Computed values

HISS run on tetragonal TaMo5Mn2Ru4 (space group I4mm, No. 107) finished: density of electronic states g(E) within roughly 0.4 eV on either side of the Fermi level = 0.668 states/eV per atom